monoclinic Sr₅Cu₁₂ZrSi₆Se₂₄(010) (C2, monoclinic)
functional: DFT (r2SCAN)
remark: may be polar
surface energy: 0.19 J/m²

monoclinic Li₃Ag₂AuGa₆O₁₂(001) (C2/m, monoclinic)
functional: DFT (r2SCAN)
surface energy: 1.07 J/m²

hexagonal Th₂CAs(101̄2) (P6₃/mmc, hexagonal)
functional: r²SCAN+rVV10
surface energy: 1.46 J/m²

tetragonal LuSc₂WRu₄(213) (I4/mmm, tetragonal)
functional: DFT (r2SCAN)
surface energy: 2.31 J/m²

cubic Ta₆Co₈Be₁₅(211) (Fm3̄m, cubic), non-spin-polarized
functional: DFT (r2SCAN)
surface energy: 3.11 J/m²

monoclinic ZnGa₇Al₇PbAs₁₆(221) (C2, monoclinic)
functional: DFT (r2SCAN)
surface energy: 0.76 J/m²

triclinic Tl₄SiCS₆(1̄12) (P1̄, triclinic)
functional: r²SCAN+rVV10
surface energy: 0.25 J/m²

orthorhombic Sc₂Hf₃Ge₄(001) (Pnma, orthorhombic)
functional: DFT (r2SCAN)
surface energy: 1.68 J/m²

ThPtGe (F-43m), (100) surface
functional: DFT (r2SCAN)
surface energy: 1.20 J/m²

CaPd2Ga (Fm-3m), (331) surface
functional: DFT (r2SCAN)
remark: perhaps lowered by a distortion
surface energy: 0.75 J/m²

layered perovskite Sr2MoO4 (I4/mmm), (100) surface
functional: DFT (r2SCAN)
surface energy: 1.15 J/m²

tetragonal Ca₂CuAlO₃S(203) (P4/nmm, tetragonal)
functional: DFT (r2SCAN)
surface energy: 1.02 J/m²

monoclinic Al₅Si₁₈C₂₀PN₄(001) (Pm, monoclinic)
functional: DFT (r2SCAN)
remark: may be polar
surface energy: 3.44 J/m²

trigonal Mg₃Ta₄O₁₂F₂(0001) (P3, trigonal)
functional: DFT (r2SCAN)
surface energy: 1.32 J/m²

Tl3NdSe3 (P21/m), (101) surface
functional: r²SCAN+rVV10
surface energy: 0.23 J/m²

tetragonal CaCu₂O₄(211) (I4₁/a, tetragonal)
functional: r²SCAN+U+rVV10
surface energy: 1.60 J/m²